Task: estimate the r²SCAN result for tungsten disilicide (WSi2) [#139] (C11b structure, (001)[100] shear, all other stress components relaxed).
Answer: Si–Si distance for the most elongated Si–Si neighbor pair under 0% shear strain 2.628 angstrom, Si–Si distance for the most elongated Si–Si neighbor pair under 1.4% shear strain 2.642 angstrom, Si–Si distance for the most elongated Si–Si neighbor pair under 3.5% shear strain 2.664 angstrom, Si–Si distance for the most elongated Si–Si neighbor pair under 7% shear strain 2.702 angstrom, Si–Si distance for the most elongated Si–Si neighbor pair under 10.5% shear strain 2.743 angstrom and Si–Si distance for the most elongated Si–Si neighbor pair under 14% shear strain 2.782 angstrom

Task: estimate the r²SCAN result for a periodically ordered alloy containing 1 In_Si per 16 Si lattice sites in silicon (Si) [#227] (charge-neutral Si15In cell with F-43m symmetry, under [111] uniaxial tensile stress, remaining stresses zero).
Answer: spacing of the Si-Si neighbours stretched most by the load at 0% strain in tension 2.389 angstrom, spacing of the Si-Si neighbours stretched most by the load at 1% strain in tension 2.404 angstrom, spacing of the Si-Si neighbours stretched most by the load at 2.5% strain in tension 2.427 angstrom, spacing of the Si-Si neighbours stretched most by the load at 5% strain in tension 2.474 angstrom, spacing of the Si-Si neighbours stretched most by the load at 7.5% strain in tension 2.529 angstrom and spacing of the Si-Si neighbours stretched most by the load at 10% strain in tension 2.594 angstrom

Q: What does r²SCAN give for cobalt disilicide (CoSi2) [#225] (CaF2-type, tensile loading along [111] at a fixed hydrostatic tensile stress of 2 GPa, remaining stresses relaxed, σ and ε referenced to the hydrostatic state) (remark: the structure may change to another form before the highest stress; past the first instability in r2SCAN)?
A: The spacing of the Si-Si neighbours stretched most by the load at 25% strain in tension is 3.148 angstrom, the spacing of the Si-Si neighbours stretched most by the load at 27.5% strain in tension is 3.186 angstrom, the spacing of the Si-Si neighbours stretched most by the load at 30% strain in tension is 3.226 angstrom, the spacing of the Si-Si neighbours stretched most by the load at 32.5% strain in tension is 3.270 angstrom, the spacing of the Si-Si neighbours stretched most by the load at 35% strain in tension is 3.313 angstrom and the spacing of the Si-Si neighbours stretched most by the load at 37.5% strain in tension is 3.348 angstrom.

Task: estimate the r²SCAN result for titanium disilicide (TiSi2) [#70] (C54 phase, b < a < c, (001)[110] shear, all other stress components relaxed).
Answer: Si–Si distance for the most elongated Si–Si neighbor pair under 17.5% shear strain 2.738 angstrom, Si–Si distance for the most elongated Si–Si neighbor pair under 21% shear strain 2.835 angstrom, Si–Si distance for the most elongated Si–Si neighbor pair under 23.6% shear strain 2.915 angstrom, Si–Si distance for the most elongated Si–Si neighbor pair under 24.5% shear strain 2.946 angstrom, Si–Si distance for the most elongated Si–Si neighbor pair under 25.4% shear strain 2.974 angstrom and Si–Si distance for the most elongated Si–Si neighbor pair under 26.2% shear strain 3.004 angstrom